{"compound": "Pd_6 on clean GaAs(110)", "system": "lowest heaped or upright form", "method": "r2SCAN+rVV10", "remark": "an atom lies within the surface", "shortest Pd-Pd internuclear distance in the cluster [Å]": 2.66, "shortest distance to a surface As atom [Å]": 2.35, "total Bader charge of the cluster [e]": -1.40, "net spin magnetisation of the cluster by Hirshfeld partitioning [μ_B]": 0.0, "cluster–substrate binding energy excluding the relaxation of the detached cluster (positive = bound) [eV]": 15.62}
{"compound": "the gas-phase dissociative electron attachment e⁻ + TaCl4(Me-amd) → TaCl4⁻ + Me-amd", "system": "Me-amd: N,N'-dimethylacetamidinato", "method": "ωB97M-V//ωB97X-D3(BJ)", "remark": "not checked against measurements; a ground state's spin is unsure", "thermodynamic threshold energy at 0 K [eV]": 2.08}